1. solid Co(SiF3)(CO)4, molecular crystal, space group Cmce, 4 formula units per primitive cell: PBE0-D4//rev-vdW-DF2 (remark: the same calculation in rev-vdW-DF2 missed its lab check on differences between like compounds) static sublimation energy (no vibrations) 70.8 kJ/mol, sublimation enthalpy at 298 K 66.0 kJ/mol, D4 dispersion part of the static sublimation energy 68.5 kJ/mol
2. solid C14H36GeN8 (SMILES CN(C)C(=[N][Ge]([N]=C(N(C)C)N(C)C)([N](C)C)[N](C)C)N(C)C), molecular crystal, space group P21/c, Z = 4 in the primitive cell: r2SCAN+rVV10//rev-vdW-DF2 (remark: the same calculation in rev-vdW-DF2 missed its lab check on differences between like compounds) static sublimation energy (no vibrations) 144.2 kJ/mol, sublimation enthalpy at 298 K (estimated as the static energy minus 2RT) 139.2 kJ/mol
3. solid In2(tmeda)(Me)6, P21/c molecular solid, 2 f.u. in each primitive cell, hypothetical packing borrowed from the analogous gallium compound: PBE0-D4//rev-vdW-DF2 (remark: the same calculation in rev-vdW-DF2 missed its lab check on differences between like compounds; the real compound may be bridged, and far less volatile) static sublimation energy (no vibrations) 108.6 kJ/mol, sublimation enthalpy at 298 K 101.9 kJ/mol, D4 dispersion part of the static sublimation energy 114.7 kJ/mol
4. solid Zn(C13H30N3S)2 (C13H30N3S has SMILES CC(C)(C)N=S(C)(=NC(C)(C)C)[N-]C(C)(C)C), molecular crystal, space group C2/c, 2 formula units per primitive cell, an ordered model of a disordered crystal: r2SCAN-D4//rev-vdW-DF2 (remark: the same calculation in rev-vdW-DF2 missed its lab check on differences between like compounds) static sublimation energy (no vibrations) 136.0 kJ/mol, sublimation enthalpy at 298 K (estimated as the static energy minus 2RT) 131.0 kJ/mol, D4 dispersion part of the static sublimation energy 103.8 kJ/mol
5. solid Hf(C4H9Se)2(C5H5)2 (C4H9Se has SMILES CC(C)(C)[Se-]), molecular crystal, space group P41212, 4 formula units per primitive cell, hypothetical packing copied from the Zr analogue: PBE0-D4//rev-vdW-DF2 (remark: the same calculation in rev-vdW-DF2 missed its lab check on differences between like compounds) static sublimation energy (no vibrations) 123.4 kJ/mol, sublimation enthalpy at 298 K 117.8 kJ/mol, D4 dispersion part of the static sublimation energy 122.4 kJ/mol
6. sublimation 1/2 Ga2(tBu)4(CH5N2)2(s) → GaC9H23N2(g) (CH5N2 has SMILES CN[NH-]), molecular crystal, space group P21/c, Z = 4 in the primitive cell: r2SCAN-D4//rev-vdW-DF2 (remark: the same calculation in rev-vdW-DF2 missed its lab check on differences between like compounds) static sublimation energy (no vibrations) 151.7 kJ/mol, sublimation enthalpy at 298 K (estimated as the static energy minus 2RT) 146.8 kJ/mol
7. sublimation 1/2 Zr2(C6H18N4Si)2(NMe2)4(s) → ZrC10H30N6Si(g) (C6H18N4Si has SMILES CN(C)[Si]([N-2])(N(C)C)N(C)C), molecular crystal, space group C2/c, Z = 2 in the primitive cell: PBE0-D4//rev-vdW-DF2 (remark: the same calculation in rev-vdW-DF2 missed its lab check on differences between like compounds) static sublimation energy (no vibrations) 264.1 kJ/mol, sublimation enthalpy at 298 K 260.6 kJ/mol
8. sublimation 1/2 Zn2(C6H19N4Si)2(Et)2(s) → ZnC8H24N4Si(g) (C6H19N4Si has SMILES CN(C)[Si]([NH-])(N(C)C)N(C)C), molecular crystal, space group P21/c, Z = 2 in the primitive cell: PBE0-D4//rev-vdW-DF2 (remark: the same calculation in rev-vdW-DF2 missed its lab check on differences between like compounds) static sublimation energy (no vibrations) 138.7 kJ/mol, sublimation enthalpy at 298 K (estimated as the static energy minus 2RT) 133.7 kJ/mol
9. solid W(C2HF6P)(CO)5 (C2HF6P has SMILES FC(F)(F)PC(F)(F)F), molecular crystal, space group P-1, 2 formula units per primitive cell: rev-vdW-DF2 (remark: this method missed its lab check on differences between like compounds; this functional's sublimation energies depend on the pseudopotentials) static sublimation energy (no vibrations) 88.1 kJ/mol, sublimation enthalpy at 298 K 82.5 kJ/mol, energy to separate the crystal into unrelaxed molecules 90.7 kJ/mol, energy change of a free molecule on relaxing from its shape in the crystal -2.6 kJ/mol
10. sublimation In2(C5H9O2)2(Et)4(s) → In2(C5H9O2)2(Et)4(g) (C5H9O2 has SMILES [O-]CC1CCCO1), P21/c molecular solid, 4 f.u. in each primitive cell, hypothetical packing borrowed from the analogous aluminum compound: PBE0-D4//rev-vdW-DF2 (remark: the same calculation in rev-vdW-DF2 missed its lab check on differences between like compounds) static sublimation energy (no vibrations) 114.9 kJ/mol, sublimation enthalpy at 298 K (estimated as the static energy minus 2RT) 109.9 kJ/mol, D4 dispersion part of the static sublimation energy 126.9 kJ/mol
11. solid Cu(C7H10)(C5F7O2) (C7H10 has SMILES C=C(C)C#CCC, C5F7O2 has SMILES O=C(C(F)=C([O-])C(F)(F)F)C(F)(F)F), molecular crystal, space group P21/c, Z = 4 in the primitive cell: rev-vdW-DF2 (remark: this method missed its lab check on differences between like compounds; this functional's sublimation energies depend on the pseudopotentials) static sublimation energy (no vibrations) 112.5 kJ/mol, sublimation enthalpy at 298 K 107.6 kJ/mol, energy to separate the crystal into unrelaxed molecules 115.1 kJ/mol, energy change of a free molecule on relaxing from its shape in the crystal -2.6 kJ/mol
12. solid Zr(C5H15N2Si)3Cl (C5H15N2Si has SMILES CN(C)[N-][Si](C)(C)C), molecular crystal, space group P21/c, Z = 4 in the primitive cell: r2SCAN-D4//rev-vdW-DF2 (remark: the same calculation in rev-vdW-DF2 missed its lab check on differences between like compounds) static sublimation energy (no vibrations) 122.2 kJ/mol, sublimation enthalpy at 298 K (estimated as the static energy minus 2RT) 117.2 kJ/mol, D4 dispersion part of the static sublimation energy 80.9 kJ/mol